Q: What does DD-PBE0 give for B_Si at the Σ5 (310)[001] STGB in diamond-cubic Si (charge 0, one solute atom per 0.94 nm²) (remark: not checked against measurements; a carrier is delocalized, so it depends on the cell's size; its electronic state is unsure)?
A: The energy change on moving the solute from a substitutional site in bulk Si to the most stable segregation site is -0.11 eV.